Calculated properties

## free-standing (101) slab of polar orthorhombic (Pca21) ZrO2 with 12 cation layers, Ps along c, 1 × (F⁻ adsorbed on the + face, F replacing O on the − face) per cell of area 37 Å²
r²SCAN+rVV10 results
remark: not checked against measurements
average net cation charge from Bader analysis in cation layer 7, counted from the face with positive bound charge: 2.68 e
average net cation charge from Bader analysis in cation layer 8, counted from the face with positive bound charge: 2.68 e
average net cation charge from Bader analysis in cation layer 9, counted from the face with positive bound charge: 2.68 e
average net cation charge from Bader analysis in cation layer 10, counted from the face with positive bound charge: 2.68 e
average net cation charge from Bader analysis in cation layer 11, counted from the face with positive bound charge: 2.68 e
average net cation charge from Bader analysis in cation layer 12, counted from the face with positive bound charge: 2.64 e

## (Sr, F) co-doped rutile TiO2 with 1 Sr replacing Ti and 2 F replacing O in 16 formula units, lowest-energy arrangement identified, unstressed, P1, a ≤ b in the ideal rutile setting, single-domain constant-strain response at 0 K
DFT (LDA) results
remark: the same calculation in r2SCAN+rVV10 missed its lab check; the rutile cell can't hold a distortion that may lower it; the cell is polar, so this may be a frozen ferroelectric's response; undoped rutile TiO2 comes out much too soft
isotropic average of the static dielectric tensor: 226
static dielectric constant along a: 203
static permittivity εb: 190
c-axis static κ: 286

## gaseous AlF3(NCMe), NCMe: acetonitrile
PBE0-D3(BJ) results
molecular dipole: 9.87 D
ε_HOMO: -10.06 eV
calculated ε_LUMO − ε_HOMO: 8.71 eV
E_ZPVE: 144.8 kJ/mol
S°(298 K): 384 J/(mol K)
harmonic ν̃ of the most intense IR band: 884 cm⁻¹

## inward hydrogen diffusion at Al3Ta(110) (Al-terminated), H overlayer of areal density 10.0 nm⁻² (7 atoms per cell), most weakly held atom penetrating from its optimal site on the surface to its optimal site no more than 2.15 Å beneath it, remainder left adsorbed
RPBE on rescaled rev-vdW-DF2 geometries results
remark: not checked against measurements
overall energy barrier without zero-point correction: 0.92 eV

## reaction SiHCl2* → SiCl2* + H* on Si-terminated ZrSi2(021) (axes c < a < b)
r²SCAN+rVV10//rev-vdW-DF2 results
remark: not checked against measurements
reaction energy with each species adsorbed separately: -0.45 eV

## the reaction cyclo[CH2CH2CH2CH2CH2]* → cyclo[CH2CH2CH2CH2CH]* + H* on Ru(10-15)
harmonic transition-state theory on RPBE//rev-vdW-DF2 results
remark: the reactant is unbound in this method, so this means little
log10 of the rate constant of the forward reaction in s⁻¹ at 200 °C: 9.4
log10 of the rate constant of the forward reaction in s⁻¹ at 300 °C: 9.9
log10 of the rate constant of the forward reaction in s⁻¹ at 400 °C: 10.3

## Ga-substituted polar orthorhombic Hf0.5Zr0.5O2 with Ga on 6.25% of cation sites and 1.56% of the O sites vacant to compensate it, polar-phase (001) in-plane lattice, ε∥ = -2%, this phase in its lowest-energy epitaxial orientation, single quasirandom Hf15Zr15Ga2O63 supercell
DFT (PBEsol) results
remark: not checked against measurements
shortest pseudocubic lattice parameter: 4.923 Å
intermediate pseudocubic lattice parameter: 5.131 Å
maximum pseudocubic lattice parameter: 5.255 Å

## N(CH3)2(a) + NH3(a) → HN(CH3)2(a) + NH2(a) on a Mo(111) surface
optB88-vdW//rev-vdW-DF2 results
remark: the same calculation in rev-vdW-DF2 missed its lab check
E_act vs. separately adsorbed reactants: 0.66 eV

## V (space group Im-3m), slip by 1/2[1-11] on (110), under 2% compressive biaxial strain in the plane
LDA on r²SCAN geometries results
remark: not checked against measurements
unstable stacking energy, atoms relaxed only perpendicular to the fault plane: 735 mJ/m²

## 4H-SiC, (P_Si–V_Si) defect complex, 4H polytype, charge -2, spin 1/2, on the hexagonal site of Si and the quasi-cubic site of Si, about C1 symmetry, nucleus: P with 4 C at 1.70 to 1.85 Å, part of the defect, 3.73 Å from the atom with the most spin
hybrid DFT (HSE06) results
remark: the isotropic part lacks core polarization
isotropic hfcc a(³¹P): -4.07 MHz
anisotropic part of the ³¹P hyperfine tensor, (A∥ − a_iso)/2: 0.52 MHz

## N on O's site in amorphous In-Ga-Zn oxide (In:Ga:Zn = 1:2:1), at an O site originally bonded to Zn at 1.99 Å, In at 2.16 Å, Ga at 2.18 Å, In at 2.23 Å
HSE06 (relaxed in HSE06) results
remark: a learned potential made the glass; not checked against measurements, and a related check on crystals missed; the RPA puts such levels lower in energy; one site in one model
trap depth Ec − Et (+1/−1): 1.35 eV

## gallium phosphide GaP (space group F-43m), 90° Shockley partial, Burgers vector 1/6⟨112⟩, line along ⟨110⟩, glide plane (111), core structure: glide set, with the single-period reconstruction, dipole array with cores 19 Å apart
dielectric-dependent r²SCAN hybrid on r²SCAN geometries results
remark: the same calculation in r2SCAN missed its lab check; the cell has little or no gap, so it may not be converged
relative core energy ΔE_core (vs the r2SCAN ground-state core, mean of Ga and P cores): 0.052 eV/Å